Computed values

Formula & Space group & Case & lab value & Method & Binding energy of the lowest direct exciton [eV] & Refractive index at 589 nm with excitons \\
\hline
SiO2 (silicon dioxide) & No. 5 & uniaxial strain ε = +0.75% along [100] & unstrained SiO2 (phase not stated): refractive index 1.54 (powder, filler pigment); unstrained SiO2 (α-quartz, P3121): exciton binding energy 0.6 eV (single crystal, approximate, absorption edge minus first exciton peak) & HSE06+BSE & 1.600 & 1.494 \\